Simulation summary

[r²SCAN+U] Fe3Ni2Cs5O10 in I-42d, #122: cell volume per atom = 18.2 Å³/atom
[DFT-r2SCAN] AlCo4Fe2Ge in Amm2, #38, NM calculation: cell volume per atom = 10.7 Å³/atom
[DFT-r2SCAN] Ag4TeO5 in I4/m, #87: cell volume per atom = 13.8 Å³/atom
[r²SCAN+rVV10] YCuTeS in Pnma: cell volume per atom = 24.1 Å³/atom
[DFT-r2SCAN] Al4PtGe5 in P-1, #2: cell volume per atom = 20.4 Å³/atom
[DFT-r2SCAN] SrCo2NbN3 in Cmcm: cell volume per atom = 14.0 Å³/atom
[r²SCAN+U] MgSr3O4 in Pmmm, #47: cell volume per atom = 15.6 Å³/atom
[DFT-r2SCAN] Ru3B4 in P63/mmc, #194: cell volume per atom = 9.6 Å³/atom